CpH* on CoAl(110) (Al/Co termination) | rev-vdW-DF2 | shortest bond from adsorbate C to surface Co 2.07 Å | shortest bond from adsorbate C to surface Al 2.46 Å | longest C-C bond length within the adsorbate 1.53 Å